Calculated properties

Calculations on dissociation of adsorbed Rh(cyclo[CCHCHCHCH])(C2H4)2 into Rh(C2H4)2* and cyclo[CCHCHCHCH]* on Rh(111) with harmonic transition-state theory on rev-vdW-DF2 (remark: this method missed its lab check on barriers; the saddle has no imaginary mode on a rigid slab) yield a lg(k_fwd/s⁻¹) at 200 °C of 7.2, a lg(k_fwd/s⁻¹) at 300 °C of 8.2, a lg(k_fwd/s⁻¹) at 400 °C of 8.9 and a log10(k_rev/s⁻¹) at 300 °C, per site at unit coverages of 11.8. With optB88-vdW//rev-vdW-DF2, we obtain for MoOCl4_ads on molybdenum (321) (remark: the same calculation in rev-vdW-DF2 missed its lab check) an Ead (negative = bound) of -6.79 eV and a ΔE_form (ref. Mo(s), HCl(g), H2O(g), H2(g)) of -7.94 eV. Calculations on an O atom (bonded to 2 In and 1 Zn; to 1 In, 1 Ga and 1 Zn without the defect; 2.45 Å from the defect) at an O vacancy holding two H (charge 0; as two H on metals; the missing O was bonded to 2 In, 1 Ga and 1 Zn; nearest metals In at 1.8 Å, Ga at 2.1 Å, Zn at 2.4 Å, In at 2.4 Å and In at 3.4 Å) in amorphous indium gallium zinc oxide with an atomic ratio of In:Ga:Zn = 2:3:1 with HSE06 on r2SCAN geometries (remark: such values missed their lab check; a learned potential made the glass) yield a ¹⁷O C_Q of 4.71 MHz. Calculations on a Ga atom (bonded to 4 O; 3.34 Å from the defect) at an O vacancy holding two H (charge 0; as two H on metals; the missing O was bonded to 1 Ga and 2 Zn; nearest metals Zn at 1.5 Å, Zn at 2.7 Å, Zn at 2.8 Å, Zn at 3.5 Å and Ga at 3.5 Å) in amorphous InGaZnO4 (a-InGaZnO4) with HSE06 on r2SCAN geometries (remark: such values missed their lab check; a learned potential made the glass; the structure isn't a minimum in HSE06; includes a lasting rearrangement of the glass) yield a ⁷¹Ga C_Q of 6.5 MHz. Calculations on Ta(i) in β-silicon nitride (charge-state-specific ground-state geometry) with hybrid DFT (HSE06) (remark: the supercell may bias an open shell's anisotropy; not checked against measurements) yield a formation energy shift per percent of tensile biaxial (001) strain, q = +1, at EF = EV of -31 meV/%, a lowest slope of formation energy vs. tensile strain among defect orientations, uniaxial stress along [100], charge +1, Fermi level at the valence band maximum of -57 meV/% and a maximum strain derivative of the defect formation energy over orientations, uniaxial tension along [100], charge state +1, Fermi level at the VBM of 18 meV/%. Calculations on the gas-phase reaction Hf(N(CH3)2)3Cp + Si(NH2)4 → Hf(NHSi(NH2)3)(N(CH3)2)3 + CpH (second reactant: a molecular model of an amino group; surface modeled: silicon nitride) with transition-state theory with Eckart tunneling on PBE0-D3(BJ)//ωB97X-D3(BJ) (remark: not checked against measurements; another of the model's groups binds in the highest saddle, which may lie too low) yield a log10 of the high-pressure-limit rate constant (cm³ molecule⁻¹ s⁻¹) at 100 °C of -24.2, a log10 of the high-pressure-limit rate constant (cm³ molecule⁻¹ s⁻¹) at 200 °C of -22.7, a log10 of the high-pressure-limit rate constant (cm³ molecule⁻¹ s⁻¹) at 300 °C of -21.6 and a log10 of the high-pressure-limit rate constant (cm³ molecule⁻¹ s⁻¹) at 400 °C of -20.8. Calculations on the reactant complex of the gas-phase oxidative addition MoCp(CO)(NO) + NH3 → MoH(NH2)Cp(CO)(NO) (S = 0) with PBE0-D3(BJ)//ωB97X-D3(BJ) (ωB97X-V for some structures) (remark: not checked against measurements) yield a relative enthalpy at 298 K (vs. separated reactants) of -141.4 kJ mol⁻¹. With DFT (r2SCAN), we obtain for 1/3[-12-10](10-10) slip in indium arsenide (InAs) in P63mc (slip between atomic layers separated by 2.49 Å) (remark: not checked against measurements) an unstable stacking energy, atoms relaxed only perpendicular to the fault plane of 865 mJ/m², a normalized displacement at the GSFE curve maximum, with atoms relaxed only normal to the fault plane of 0.5 and an ideal shear strength (atoms relaxed only normal to the slip plane) of 6.58 GPa. Calculations on the dissociation of SiI2N(C(CH3)(NCH(CH3)2))(CH(CH3)2)* into SiIN(C(CH3)(NCH(CH3)2))(CH(CH3)2)* and I* on the Si-terminated CoSi2(111) surface with RPBE//rev-vdW-DF2 (remark: not checked against measurements) yield a ΔrE for separately adsorbed species of -0.79 eV. With DFT (r2SCAN), we obtain for Ca/Ti co-substituted wurtzite AlN with cation-site fractions of 25% Ca and 25% Ti (cell and ions relaxed to zero stress, single Al24Ca12Ti12N48 SQS cell) an open-circuit longitudinal sound velocity along the c axis of 8.17 km s⁻¹. Calculations on gaseous SiF4(C2H4) with PBE0-D3(BJ) yield a Si-F bond distance, center to ligand of 1.564 Å, a Si-C bond distance, center to ligand of 3.629 Å, an IAO net atomic charge on the central silicon atom of 2.16 e and a central-atom Si charge from Bader charge analysis of 3.35 e. Calculations on the reaction Ni(Cp)* + O* → Ni(cyclo[CCHCHCHCH])* + OH* on Ni(111) with RPBE//rev-vdW-DF2 (remark: this method puts whole depositions too far uphill) yield a ΔrE for separately adsorbed species of 1.00 eV. Calculations on the reaction Ti(N(CH3)2)3(Cp)* → Ti(N(CH3)2)2(Cp)* + N(CH3)2* on Al-terminated γ-TiAl(110) with optB88-vdW//rev-vdW-DF2 (remark: the same calculation in rev-vdW-DF2 missed its lab check) yield an activation barrier relative to the adsorbed reactant of 0.68 eV and a transition-state energy relative to the gas-phase reactant of -0.51 eV. With PBEsol ΔSCF on r2SCAN+rVV10 geometries, we obtain for a C atom (bonded to 3 H and C; one of 4 alike) of intact adsorbed SiH3(NiPr2) on dehydrated amorphous SiO2 with strained, exposed Si sites and 1.4 free OH/nm² (surface concentration Γ = 0.69 nm⁻²) (remark: its lab check passed, but had no case like this; one small patch, and a learned potential made the glass; the surface is metastable, as it has a lower form; at best metastable, as a reacted form is lower) a C 1s binding energy (referenced to the vacuum level of the adsorbate-free surface, calibrated to one measured line) of 290.48 eV. Calculations on a shorted capacitor of monoclinic (P21/c) Hf0.5Zr0.5O2 (001) between Ru(0001) electrodes (8 cation planes thick, ordered alloy, clamped to the polar phase's lattice, twofold axis a along the polar phase's long axis, hcp Ru strained to fit the film, abrupt single-domain model) with PBEsol with a finer k-mesh on r2SCAN+rVV10 geometries (remark: not checked against measurements; the electrode is strained by up to 5.9%) yield an energy relative to the same capacitor with the film in the polar phase of -35 meV per formula unit. With HSE06+D3(BJ), we obtain for an S vacancy near the interface of amorphous HfO2 on monolayer WS2 (1.5 Å into the 2D WS2 monolayer from interface 1, 3 W nearest neighbours) (remark: one site in one model; this method missed its lab check) an effective correlation energy U_eff at charge state -1 of 0.63 eV. Calculations on N(O) in monoclinic hafnium oxide (O site, CN = 3 (Hf), d_avg = 2.08 Å, M = 0 μB (q = +5), 1 μB (q = +4)) with DD-r2SCAN (remark: it has rearranged away from the named sites; an unsure charge correction; the host itself traps this carrier about as well) yield a (+5/+4) CTL above the VBM of 0.78 eV and a (+5/+4) CTL below the CBM of 5.80 eV. With DFT (PBEsol), we obtain for atomic site-swapping disorder in zirconium disilicide (ZrSi2) in Cmcm (long-range order parameter S = 0.89, with 1 fully ordered and 0 fully disordered) a root-mean-square displacement of atoms from their ideal lattice positions of 0.27 Å and a largest principal strain against the perfect crystal at equal volume (in any cell, uncertain by up to 2 points) of 1.3 %. With transition-state theory on rev-vdW-DF2//r2SCAN+rVV10, we obtain for the reaction Ru(dmbd)(CO)3 → Ru(dmbd)(CO)2* + CO (Ru(dmbd)(CO)3 = tricarbonyl(2,3-dimethylbutadiene)ruthenium) on amorphous WO3 with 4.1 OH per nm² (a model of tungsten's native oxide) (1.46 nm² cell, gas at 10 Pa) (remark: this method missed its lab check on sticking probabilities; a lower path may exist; one patch of a glass that a learned potential made) a log10 of the site-normalized net reaction rate in s⁻¹ at 150 °C, with competing channels neglected of -12.7, a log10 of the site-normalized net reaction rate in s⁻¹ at 250 °C, with competing channels neglected of -10.5, a log10 of the site-normalized net reaction rate in s⁻¹ at 350 °C, with competing channels neglected of -8.9 and a log10 of the site-normalized net reaction rate in s⁻¹ at 450 °C, with competing channels neglected of -7.8. Calculations on gaseous AlHMe (name: hydrido(methyl)aluminium) with binary-encounter-Bethe (BEB) theory on Hartree-Fock orbitals with an ωB97M-V threshold (remark: not checked against measurements) yield a k_ion (Maxwellian electrons, kBT = 2 eV) of 7.2e-16 m³/s, a k_ion (Maxwellian electrons, kBT = 3 eV) of 3.6e-15 m³/s, a k_ion (Maxwellian electrons, kBT = 5 eV) of 1.7e-14 m³/s and a k_ion (Maxwellian electrons, kBT = 10 eV) of 6.6e-14 m³/s. Calculations on a B(Si)-Al(Si) pair in silicon (Si) (charge -1, spin 1/2, about C3v symmetry, nucleus: Si with 4 Si at 2.36 to 2.37 Å, 5.75 Å from the atom with the most spin, mean of 3 alike) with DD-PBE0 on HSE06 geometries (remark: probably depends on the cell's size) yield a spin-up minus spin-down electron count in the atom's Voronoi cell of 0.010 electrons. Calculations on dissociative ionization of gaseous HfCl2(NH2)2 to HfCl2(NH2)⁺ + NH2 + 2e⁻ by electron impact with ωB97M-V//ωB97X-D3(BJ) (remark: not checked against measurements) yield a thermochemical threshold at 0 K of 11.72 eV. Calculations on Cl(i) in Al3Hf in I4/mmm (Al3Ti-type structure) with DFT (r2SCAN) (remark: not checked against measurements; a host atom left its site as it relaxed; may not be converged with the cell's size) yield a relative formation energy of Cl (most stable site = 0) under extreme Al-rich conditions, at which a native defect forms at no energy cost of 1.57 eV, a relative formation energy of Cl (most stable site = 0) under extreme Hf-rich conditions, at which a native defect forms at no energy cost of 1.91 eV and a relative formation energy of Cl (most stable site = 0) at chemical potentials midway between the two limits of 1.50 eV. With rev-vdW-DF2 + harmonic transition-state theory, we obtain for inward transport of atomic boron at the silicon-terminated (111) facet of TiSi2 in the C54 structure (axes a < b < c, 1.5 B atoms/nm², from its most stable site up to 2.15 Å deep to that 2.15 to 4.3 Å deep) (remark: not checked against measurements; the clean surface is partly reconstructed) a log10 of the rate coefficient in 1/s at 200 °C of -1.8, a log10 of the rate coefficient in 1/s at 300 °C of 0.8 and a log10 of the rate coefficient in 1/s at 400 °C of 2.6.